Computed values

At the vdW-DF level, a (010)-oriented surface of InGa$_{2}$P$_{2}$As (space group Cm) (film 6.0 angstroms in thickness) shows an ionization potential of 5.3 eV.
At the DFT-PBEsol level, the (11-20) surface of InGa2Sb2As (space group P3m1) (6.5 Å film) shows an ionization potential of 4.7 eV.
According to r2SCAN+D4, the (100) surface of MgZn4O5 (space group C2/m) (4.3 Å film) has an ionization potential of 5.0 eV.
At the DFT-PBEsol level, the (100) surface of LiAg3Cl4 (space group C2/m) (19.1 Å film) shows an ionization potential of 6.0 eV.
According to PBEsol0, the (11-20) surface of InAlSbAs (space group P3m1) (19.7 Å film) has an ionization potential of 5.6 eV.
According to DFT-r2SCAN, a (11-20)-oriented surface of ordered CdS$_{0.75}$Se$_{0.25}$ (space group P3m1) (film 10.6 angstroms in thickness) has an ionization potential of 6.2 eV.
According to DFT-HSE06, a (100)-oriented surface of HgGeSe$_{2}$ (space group Pmn2$_{1}$) (film 3.9 angstroms in thickness) has an ionization potential of 6.0 eV.
At the DFT-PBEsol level, a (001)-oriented surface of pyrite cobalt disulfide (film 5.4 angstroms in thickness) shows an ionization potential of 4.9 eV.
At the DFT (LDA) level, a sheet of ordered ZrSe$_{1.5}$S$_{0.5}$ (space group Cm) (1L) shows an ionization potential of 5.8 eV.
At the MS2 level, a (110) film of gallium arsenide (thickness ~8 Å, Sb replacing the outermost As atoms) shows an ionization potential of 4.6 eV.
According to PBEsol+D3, a (11-20)-oriented surface of ordered In$_{0.5}$Al$_{0.5}$N (space group P3m1) (film 6.7 angstroms in thickness) has an ionization potential of 5.4 eV.
According to DFT-PBE, the (001) surface of Al2Si2O7 (space group C2/c) (8.8 Å film) has an ionization potential of 6.9 eV.
At the DFT-PBE level, a (110)-oriented surface of ordered PbSe$_{0.5}$S$_{0.5}$ (space group P4/mmm) (film 12.2 angstroms in thickness) shows an ionization potential of 4.5 eV.
According to HSE06@PBE, a (001)-oriented surface of rock-salt magnesium sulfide (film 12.9 angstroms in thickness) has an ionization potential of 6.2 eV.
At the PBE+D3(BJ) level, a sheet of ε-InSe (space group P-6m2) (1 layer) shows an ionization potential of 6.0 eV.
At the PBEsol+D3(BJ) level, a (010)-oriented surface of InAl$_{2}$As$_{3}$ (space group Imm2) (film 18.7 angstroms in thickness) shows an ionization potential of 5.1 eV.
According to DFT-PBE, a (11-20)-oriented surface of InAl$_{4}$P$_{3}$As$_{2}$ (space group R3m) (film 6.0 angstroms in thickness) has an ionization potential of 5.4 eV.
According to DFT (LDA), a (0001) film of Si3N4 (about 7 Å thick, with As for the outermost N) has an ionization potential of 5.3 eV.
At the revPBE level, a (11-20)-oriented surface of ordered Cd$_{0.5}$Zn$_{0.5}$S (space group P3m1) (film 7.9 angstroms in thickness) shows an ionization potential of 6.1 eV.
According to DFT (LDA), a (11-20)-oriented surface of BeCdHgSe$_{3}$ (space group P3m1) (film 8.1 angstroms in thickness) has an ionization potential of 5.9 eV.
According to HSE06@PBE, a sheet of ordered SnS$_{0.5}$Se$_{1.5}$ (space group Pm) (1L) (remark: doubtful) has an ionization potential of 6.4 eV.
At the HSE06@PBE level, a (010)-oriented surface of CsInTe$_{3}$ (space group P2$_{1}$/c) (film 13.3 angstroms in thickness) shows an ionization potential of 4.6 eV.
According to DFT-PBE, the (001) surface of LuN (space group Fm-3m) (14.3 Å film) has an ionization potential of 3.3 eV.
According to DFT-PBEsol, the (010) surface of CaC2-II (space group C2/c) (8.2 Å film) has an ionization potential of 5.3 eV.